Computed values

1. Al3P2Sb(100) surface in Imm2, 12.1-Å-thick slab: optB86b-vdW CBM depth below vacuum 4.45 eV
2. Rh2PtAl in I-4m2, germanium substituting for aluminum (Ge_Al), 1/8 substitution: r²SCAN DOS near E_F (about ±0.4 eV) 0.977 states/eV per atom
3. NdIrP in I41md: TM average volume per atom 19.3 Å3/atom
4. SrTcO3 in C2/m: SOGGA calculated E_g^dir 0.406 eV
5. CoTeS in P3m1, two-dimensional crystal, 4-layer: rMS-RPBEl (remark: doubtful) work function φ 4.45 eV
6. Mn3Ir(111) surface in Pm-3m, 8.2-Å-thick slab: HISS (remark: doubtful: the run may have ended in a false, metastable or unconverged electronic or spin state) net magnetic moment μ 1.46 μ_B/atom
7. Ta8Nb2C7S in Cm, near pair: HISS (remark: doubtful: it includes the strain energy of another functional's geometry) E_int of the pair (< 0 for attraction) -0.638 eV
8. Pd8SnAs2 in P-1, (100) surface, 8.9 Å film: rev-vdW-DF2 DOS near E_F (about ±0.2 eV) 0.449 states/eV per atom
9. Mg3VRh4 in P4/mmm: SCAN+rVV10 DOS near E_F (about ±0.2 eV) 0.576 states/eV per atom, spin polarization near the Fermi level 27.67 %, highest spin moment of any atom 0.297 Bohr magnetons
10. ScBiTe3 in R3m, two-dimensional crystal, 2-layer: HSE06+D3 cleavage energy 0.40 J m-2
11. La2Pd6B in R-3m: SevenNet-0 (machine-learned potential) (remark: doubtful: it relaxed to a cell whose proportions differ from the given one's by over 8%) heat of formation -0.76 eV atom⁻¹
12. MgInBi in F-43m: HSEsol (remark: doubtful: the gap is so narrow that the bands may be crossed or inverted) calculated band gap 0.02 eV
13. La3AlN in R-3m, oxygen substituting for nitrogen (O_N), 1/7 substitution: r²SCAN substitutional energy -3.08 eV
14. MgYPdAu in F-43m, (110) surface, 9.6 Å film: rMS-RPBEl (remark: doubtful: it includes the strain energy of another functional's geometry) surface energy per unit area 0.96 J m-2
15. K2PtI4 in P4/mmm: MACE-MPA-0+D3(BJ) (machine-learned potential) C44 6.92 GPa, highest zone-center phonon frequency of the computed cell 184.7 cm^-1, Poisson's ratio (Hill) 0.236, longitudinal sound speed in the polycrystalline material 2.102 km/s, transverse sound velocity v_t of the polycrystalline aggregate 1.235 km/s, Debye temperature Θ_D from the average sound velocity 117.7 K
16. CaAg2GaS4 in I-42m: r²SCAN cell parameter a 6.863 Å, length of lattice vector c 7.099 Å, calculated density 4.508 g/cm³, ⟨d_NN⟩ 2.421 Å, shortest nearest-neighbor distance 2.287 Å
17. Ti3CoAl8 in P2/m, neutral titanium vacancy (V_Ti) (next to 12 Al), cell size N_atoms = 24: r²SCAN DOS near E_F (about ±0.4 eV) 0.521 states/eV per atom
18. V4W5 in I4/mmm: HSE calculated band gap 0.00 eV
19. chalcopyrite ZnGeAs2, bismuth substituting for arsenic (Bi_As), 1/16 substitution: GGA-PBEsol calculated HOMO-LUMO gap 0.000 eV
20. Hf3S4Te2 in P3m1, niobium substituting for hafnium (Nb_Hf) (site 2 of 3), 1/12 substitution: EV93 DOS near E_F (about ±0.4 eV) 0.279 states/eV per atom
21. Mg8In3(110) surface in C2/m, 8.1-Å-thick slab: HSE work function φ 3.41 eV
22. MnFe2Ni3 in C2/m, (100) surface, 14.9 Å film: r2SCAN+rVV10 DOS near E_F (about ±0.2 eV) 0.862 states/eV per atom, spin polarization near the Fermi level -64.35 %, highest spin moment of any atom 3.675 Bohr magnetons
23. CoPd2(001) surface in C2/m, 17.8-Å-thick slab: r²SCAN work function φ 4.71 eV
24. MnRh2Ga in Fm-3m, (110) surface, 10.6 Å film: HSE (remark: doubtful: it includes the strain energy of another functional's geometry) surface energy per unit area 1.87 J m-2